crystal & case & method & remark & result \\
\hline
β-phase Ga$_2$O$_3$(010) surface after hydroxylation, with areal densities of 5.8 nm⁻² for terminal OH and 5.8 nm⁻² for bridging OH & reaction O-H* + In(NMe2)3 → O-In(NMe2)2* + HNMe2 (first ligand exchange), 1.37 nm² slab cell & ωB97M-V//r2SCAN+rVV10 & r2SCAN+rVV10 missed its lab check on barriers; a barrierless path may exist; a more strongly bound state lies off this path; the path ends above the lowest product, and the step's own rise may be far lower & ΔE‡_overall, largest rise from any state to a subsequent one, desorption step included 0.44 eV \\
α-AlF3(01-12) with one added AlF3 unit & ligand transfer F* + CCl4 → Cl* + CFCl3, which hands Cl to the added Al atom (originally bonded to 5 F), 1.92 nm² cell & ωB97M-V//r2SCAN+rVV10 & r2SCAN+rVV10 missed its lab check on barriers; a higher saddle may lie on the way; includes a rearrangement after desorption; the barrier may be largely the molecule's release from another site & max_(i<j) (E$_j$ − E$_i$) along the reaction path, including desorption 1.49 eV \\
migration of the F atom deeper into Cu at its (100) surface & the most weakly bound atom of an adsorbed layer of 5.1 F atoms/nm² (3 per cell), with the others left on the surface, from its most stable site on the surface to that 2.15 to 4.3 Å deep & RPBE on rescaled rev-vdW-DF2 geometries & not checked against measurements; a lower route may have been missed; the saddle leads to a state with another adatom moved & overall electronic energy barrier (w/o ZPVE) 3.05 eV \\
α-cristobalite SiO2(101) with 4.9 single silanols per nm² & reaction O-MoCl4* + MeOH → O-MoCl3(OMe)* + HCl (co-reactant's ligand exchange; following O-H* + MoCl5 → O-MoCl4* + HCl; the grafted Mo is bonded to one O of the surface), 1.63 nm² cell & HSE06-D3(BJ)//r2SCAN+rVV10 & r2SCAN+rVV10 missed its lab check on barriers; the path ends above the lowest product, and the step's own rise may be far lower; the saddle may be that of another motion & ΔE‡_overall, largest rise from any state to a subsequent one, desorption step included 1.25 eV \\
outward F diffusion at NiSi(111) (Ni/Si termination) & b < a < c setting, least strongly bound atom of a 5.2 nm⁻² F adlayer (4/cell), the rest staying adsorbed, lowest-energy site 2.15–4.3 Å deep → lowest-energy site ≤ 2.15 Å deep & RPBE on rescaled rev-vdW-DF2 geometries & not checked against measurements & overall electronic energy barrier (w/o ZPVE) 0.80 eV \\
($\bar{1}$11) surface of monoclinic HfO$_2$, hydroxylated with 2.3 terminal and 2.3 bridging OH per nm² & reaction O-H* + O-SiCl3* → (O)2SiCl2* + HCl (later ligand exchange; following O-H* + SiCl4 → O-SiCl3* + HCl; the grafted Si is bonded to two O of the surface), periodic cell with a 1.31 nm² cross section & HSE06-D3(BJ)//r2SCAN+rVV10 & r2SCAN+rVV10 missed its lab check on barriers; other bonds change too; the forward barrier counts from a state in which a bond has already changed; the path ends above the lowest product, and the step's own rise may be far lower; the saddle may be that of another motion & effective activation barrier E$_{eff}$ (maximum height of any state above any preceding state, desorption included) 1.67 eV \\
ZnF$_2$ (110) surface & ligand transfer F* + SiCl(CH3)3 → Cl* + SiF(CH3)3, which hands Cl to a top Zn atom (originally bonded to 5 F), lateral cell area of 1.65 nm² & RPBE//r2SCAN+rVV10 & r2SCAN+rVV10 missed its lab check on barriers; a more strongly bound state lies off this path & max_(i<j) (E$_j$ − E$_i$) along the reaction path, including desorption 1.01 eV \\
H out-diffusion at the Al-terminated θ-CuAl$_2$(001) surface & 1.4 H nm⁻², initial state: lowest-energy site 2.15–5 Å deep, final state: lowest-energy site ≤ 2.15 Å deep & RPBE on rescaled rev-vdW-DF2 geometries & not checked against measurements & overall electronic energy barrier (w/o ZPVE) 0.29 eV \\
hydroxylated α-Al2O3(0001), with 15.3 bridging OH per nm² & reaction O-H* + Co(iPr-amd)2 → O-Co(iPr-amd)* + HiPr-amd (first ligand exchange; iPr-amd = N,N'-diisopropylacetamidinato), 1.37 nm² cell & ωB97M-V//r2SCAN+rVV10 & r2SCAN+rVV10 missed its lab check on barriers; the path ends above the lowest product, and the step's own rise may be far lower & ΔE‡_overall, largest rise from any state to a subsequent one, desorption step included 1.28 eV \\
clean GaP(110) surface & etch step *PH2 + *PH → *P + PH3(g) (PH3 forming from PH2 and a neighbouring PH; once the site has reacted with 3 HF), periodic slab with a lateral area of 1.25 nm² & r2SCAN+rVV10 & not checked against measurements; a better way to the gas may need less; the initial surface may have a lower form & ΔE$_{overall}$ (maximum of later-state minus earlier-state energy, incl. desorption) 1.87 eV \\
Ru(10$\bar{1}$0) whose terrace holds 1.1 Cl atoms per nm² & etch step *RuCl3 + *Cl → RuCl4(g) (the Ru is an adatom, and takes Cl from the terrace), lateral cell area of 0.92 nm² & r2SCAN+rVV10 & not checked against measurements; a structure isn't fully relaxed; r2SCAN+rVV10's magnetism here may be an artefact; the open-shell product is less sure & max_(i<j) (E$_j$ − E$_i$) along the reaction path, including desorption 8.42 eV \\
outward transport of nitrogen atoms at the ZrSi$_2$ (021) facet terminated by silicon & lattice axes ordered c < a < b, the least strongly bound of 9.8 N/nm² adsorbed atoms (6 per cell), the others staying on the surface, from its preferred site 2.58 to 5.16 Å below the surface up to its preferred site in the top 2.58 Å & r2SCAN+rVV10 on rescaled rev-vdW-DF2 geometries & not checked against measurements; the layer reconstructs the surface, and other reconstructions may be lower & overall electronic energy barrier (w/o ZPVE) 0.61 eV \\
Si$_{0.5}$Ge$_{0.5}$(100)-(2×1):H surface (one H per dimer atom) & reaction Si-H* + Sn(NMe2)4 → Si-Sn(NMe2)3* + HNMe2 (ligand exchange on a hydrogen-ended surface), 1.22 nm² slab cell & rev-vdW-DF2//r2SCAN+rVV10 & not checked against measurements; includes a rearrangement after desorption; one random arrangement of the alloy; the saddle may be that of another motion & ΔE‡_overall, largest rise from any state to a subsequent one, desorption step included 0.38 eV \\
nitrogen outdiffusion at the tungsten (100) surface & 1.2 N nm⁻², initial state: lowest-energy site 2.15–4.3 Å deep, final state: lowest-energy site ≤ 2.15 Å deep & r2SCAN+rVV10 on rescaled rev-vdW-DF2 geometries & the same calculation in rev-vdW-DF2 missed its lab check & overall electronic energy barrier (w/o ZPVE) 0.93 eV \\
migration of the O atom deeper into RuAl at its Al-terminated (100) surface & O_ads → O_sub for the weakest-bound of 7 adatoms per cell (9.8 atoms nm⁻²), minimum-energy sites, subsurface site taken within the first 2.15 Å, coadsorbates staying on the surface & rev-vdW-DF2 & not checked against measurements; the layer reconstructs the surface, and other reconstructions may be lower; a whole plane shifted sideways, so it may depend on the slab's size; the saddle leads to a state with another adatom moved & overall electronic energy barrier (w/o ZPVE) 1.06 eV \\
fluorinated bixbyite In$_2$O$_3$(111) with 3.4 F/nm² & ligand transfer F* + GaCl3 → Cl* + GaFCl2, which hands Cl to a top In atom (originally bonded to 3 O and 3 F), lateral cell area of 1.78 nm² & ωB97M-V//r2SCAN+rVV10 & r2SCAN+rVV10 missed its lab check on barriers; a higher saddle may lie on the way; a more strongly bound state lies off this path; the reagent may bind far more strongly at the surface's O & max_(i<j) (E$_j$ − E$_i$) along the reaction path, including desorption 2.31 eV \\